First-principles data

[r²SCAN] CaCoO(AsO4) [P-1]: ρ = 4.46 g/cm3, E_compound − E_competing phases = 30 meV atom⁻¹, E_coh per atom = 4.93 eV per atom
[r²SCAN] CsCd2AlTe4 [P2]: ρ = 4.24 g/cm3, E_coh per atom = 2.66 eV per atom